First-principles data

Within transition-state theory on HSE06-D3(BJ)//r2SCAN+rVV10 with a ωB97M-V cluster correction, the etch step (*Si)3Si• + HCl(g) → (*Si)3SiCl + H(g) (the dangling bond taking Cl from HCl) on Si(111), with one H on each top Si atom (1.15 nm² cell) (remark: r2SCAN+rVV10 missed its lab check on barriers; semilocal DFT tends to lower or remove radicals' barriers) is found to have a log10 of the elementary-step rate per free surface site in s⁻¹ from the gas at p = 1 Torr and T = 25 °C of -7.9, a log10 of the elementary-step rate per free surface site in s⁻¹ from the gas at p = 1 Torr and T = 250 °C of -2.8, a log10 of the elementary-step rate per free surface site in s⁻¹ from the gas at p = 1 Torr and T = 600 °C of 0.0 and a decadic logarithm of the barrier-crossing rate constant in s⁻¹ from the adsorbed state at 25 °C of -0.7.

The etch step (*O)2SiF2 + H2O(g) → (*O)SiF2(OH) + *OH (H2O breaking the Si-O back bond; once the site has reacted with 1 HF) on α-cristobalite SiO2(101) with 4.9 F per nm² (1.63 nm² cell) was studied in transition-state theory on rev-vdW-DF2//r2SCAN+rVV10 (remark: r2SCAN+rVV10 missed its lab check on barriers; a lower path may exist), where its log10 of the elementary-step rate per free surface site in s⁻¹ from the gas at p = 1 Torr and T = 25 °C equals -11.1, its log10 of the elementary-step rate per free surface site in s⁻¹ from the gas at p = 1 Torr and T = 250 °C equals -5.5, its log10 of the elementary-step rate per free surface site in s⁻¹ from the gas at p = 1 Torr and T = 600 °C equals -2.3, its decadic logarithm of the barrier-crossing rate constant in s⁻¹ from the adsorbed state at 25 °C equals -5.3 and its decadic logarithm of the barrier-crossing rate constant in s⁻¹ from the adsorbed state at 250 °C equals 1.8.